Computed values

BaGa4O7 (P-31c, no. 163) was studied in r²SCAN, where its magnetic moment per atom equals 0.00 Bohr magnetons per atom.

Within r²SCAN, W2NiRu (P4/mmm, no. 123) is found to have a magnetic moment per atom of 0.00 Bohr magnetons per atom.